Q: What does HSE06 give for orthorhombic NbW$_2$MoSi$_8$ [#65]?
A: The atomic volume is 14 Å³/atom.

Task: estimate the r2SCAN+rVV10 result for tetragonal TiMoRu$_3$Co$_3$ [#115].
Answer: enthalpy of formation 0.0 eV per atom

Q: What does PBEsol give for trigonal CaAg$_2$Se$_2$ [#164]?
A: The computed bandgap is 0.5 eV.

Q: What does PBEsol give for BeAg2GeS4 [I-42m]?
A: The atomic volume is 19 Å³/atom.

Q: What does DD-RSH-CAM give for rhombohedral Zr$_3$N$_4$ [#166]?
A: The computed minimum direct band gap is 2.125 eV.
When Zr3N4 (cubic (c-Zr3N4), I-43d) is measured, the band gap is 1.6 eV.

Q: What does HSE12s give for tetragonal SrIrRhB$_2$ [#119]?
A: The atomic volume is 16 Å³/atom.

Q: What does WC give for TiRu5 [P-62m]?
A: The DOS within ~0.2 eV of E$_F$ is 1.241 states/eV per atom.

Task: estimate the r²SCAN result for hexagonal FrScO$_2$ [#194].
Answer: enthalpy of formation -2.7 eV per atom